Calculated properties

Within r2SCAN, Tl2O (space group R-3m) is found to have an electron density-of-states effective mass of 0.66 m_e, a minimum directional electron effective mass of 0.17 m_e, a heaviest principal electron mass of 0.37 m_e, an energy of the next band above the CBM at the same k-point, relative to the CBM of 0.52 eV, a density of states effective mass of holes mdh of 2.69 m_e and an effective hole mass mh* along the direction of smallest mass of 0.32 m_e.